Computed values

Li2In2Se3Te (C2, #5), at the lattice parameters of Li2Ga2Se3Te / r²SCAN / mean distance to the nearest neighbour 2.484 Å / mean distance from the In site to its 4 nearest neighbours 2.599 Å
AlBN2 (Pmn21, #31), +3% (100) biaxial strain, out-of-plane dimension fixed / r²SCAN / mean distance to the nearest neighbour 1.677 Å / shortest distance from N to its first shell of neighbours 1.581 Å / longest distance from N to its first shell of neighbours 1.924 Å